Simulation summary

TASK predicts that a neutral Nb-on-Ta antisite (site 1 of 2) in Ta2NbVO10 (space group Amm2) (28-atom cell) has a computed widest gap near the Fermi level of 2.739 eV and a computed gap between filled and empty levels of 2.739 eV. rVV10 gives Sb substituting for As in TeAsI (space group C2/m) (1 in 12) a computed widest gap near the Fermi level of 0.546 eV and a computed gap between filled and empty levels of 0.546 eV. DFT-HSE06 predicts that C(P) (site 2 of 3) in In6P5As (space group P-4m2, No. 115) (1 in 10) has a computed widest gap near the Fermi level of 1.047 eV and a computed gap between filled and empty levels of 0.000 eV. DFT-PBEsol predicts that Mg(Cu) in SrLaCuTe3 (space group Cmcm, No. 63) (1 in 6) has a computed widest gap near the Fermi level of 0.780 eV and a computed gap between filled and empty levels of 0.000 eV. DFT-HSE06 gives O(N) (site 3 of 3) in Mg2AlTaN4 (space group Pmn21, No. 31) (1 in 16) a computed widest gap near the Fermi level of 3.139 eV, a computed gap between filled and empty levels of 1.264 eV, a net spin moment of the cell of 1 μB and a largest spin moment on one atom of 0.193 μB. B3LYP predicts that In3SbS6 (space group P21/m) has a computed widest gap near the Fermi level of 2.689 eV and a computed gap between filled and empty levels of 2.689 eV. v2-sregTM gives Zn(Be)^0 (site 1 of 2) in ordered BeHg0.5Zn0.5S2 (space group Cm, No. 8) (32-atom cell) a computed widest gap near the Fermi level of 1.964 eV and a computed gap between filled and empty levels of 1.964 eV. TASK gives Li(Ca)^0 in LiCaCl3 (space group R3c, No. 161) (40-atom cell) a computed widest gap near the Fermi level of 7.771 eV and a computed gap between filled and empty levels of 0.000 eV. DFT-r2SCAN predicts that Zr(Ta) in AgTaO3 (space group R-3c, No. 167) (1 in 8) (remark: doubtful: the moment doesn't fit the electron count, so bands are partly filled on this k-mesh) has a computed widest gap near the Fermi level of 2.293 eV and a computed gap between filled and empty levels of 0.000 eV. DFT-r2SCAN gives As(Sb)^0 (site 2 of 2) in Ga7As5Sb2 (space group P1, No. 1) (28-atom cell) a computed widest gap near the Fermi level of 0.447 eV and a computed gap between filled and empty levels of 0.447 eV. DFT-HSE06 gives V(Te)^0 (site 3 of 3) in ordered Cd0.875Zn0.125Se0.625Te0.375 (space group P3m1, No. 156) (48-atom cell) a computed widest gap near the Fermi level of 1.012 eV and a computed gap between filled and empty levels of 1.012 eV. DFT-r2SCAN gives Rb13Ba2Au5Br10 (space group P1, No. 1) (close pair) a computed widest gap near the Fermi level of 2.974 eV and a computed gap between filled and empty levels of 0.000 eV.